DFT results

formula & symmetry & case & theory & calculated band gap [eV] \\
\hline
Pb3CdS2Se2 & R3m & -2.25% biaxial strain in the (11-20) plane & HSE12s & 0.88 \\
WSCl4 & P-1 & - & MS0 & 2.00 \\
Mn3FeHg2Al2 & Fmmm & - & PBEsol+DMFT & 0.00 \\
Pt8AgAu & P2/m & - & PBEsol+SOC & 0.00 \\
Cs2Rb2KCuSb2 & R-3m & - & HSE06 & 1.33 \\
Tl2SnBr6 & Fm-3m & on the lattice of Tl2SnCl6 & WC & 0.71 \\
InAlSe3 & Cmc21 & -1.5% biaxial strain in the (010) plane & HSE06+D3 & 2.23 \\
Ag2GeSTe2 & Cmc21 & +0.8% uniaxial strain along [100] & AM05 & 0.00 \\
V4Cd5O12 & C2/c & on the lattice of V4Mn5O12 & r²SCAN+rVV10 & 0.21 \\
Y2Ru3Cu & R-3m & - & HSE06 & 0.00 \\
ZnSiO3 & R32 & -1% biaxial strain in the (0001) plane & HSE06@PBE & 5.43 \\
Pt2NiGa & P4/mmm & - & MS-B86bl & 0.00 \\